Ga3Bi (P4mm) by r2SCAN+SOC (remark: doubtful) -> electronic DOS in a window of about ±0.4 eV centered on the Fermi energy 0.438 states/eV per atom
AgFeO2 (#15), (001) face, 9.9 Å thick film by HISS (remark: doubtful: the run may have ended in a false, metastable or unconverged electronic or spin state) -> maximum site-projected spin moment 2.587 Bohr magnetons